With r2SCAN+rVV10, we obtain for the 197Au Mössbauer spectrum of Au2SiTe4 (I-42m) a ΔEQ(Au) of -0.75 mm/s, an electric field gradient (EFG) Vzz at gold nuclei of -7.08 ×10²¹ V/m² and an Au-site field-gradient asymmetry parameter of 0.00.
With r²SCAN, we obtain for the Mössbauer hyperfine parameters of 197Au in triclinic Ta3Nb3Au (P-1) a ΔEQ(Au) of 0.99 mm/s, an electric field gradient (EFG) Vzz at gold nuclei of 8.73 ×10²¹ V/m² and an Au-site field-gradient asymmetry parameter of 0.64.
With r²SCAN, we obtain for the Mössbauer hyperfine parameters of 193Ir in rhombohedral Li6IrO6 (R-3) a ΔEQ(Ir) of 0.09 mm/s, an electric field gradient (EFG) Vzz at iridium nuclei of 0.59 ×10²¹ V/m² and an Ir-site field-gradient asymmetry parameter of 0.00.
Calculations on the Mössbauer hyperfine parameters of 197Au in orthorhombic Sc7Au2Te2 (Imm2) with r²SCAN yield a ΔEQ(Au) of 1.88 mm/s, an electric field gradient (EFG) Vzz at gold nuclei of 17.3 ×10²¹ V/m² and an Au-site field-gradient asymmetry parameter of 0.36.